Calculated properties

Calculations on Nb2KRbO6 (P4/mmm, tetragonal) (+0.8% [001] uniaxial strain) with DFT-PBE (remark: doubtful) yield a hole mass (harmonic mean over directions) of 1.524 m_e. Calculations on Be3CdS2Te2 (R3m) with DFT-PBE yield an elastic constant C13 of 32.22 GPa, an elastic constant C33 of 132.4 GPa and an elastic constant C44 of 28.83 GPa.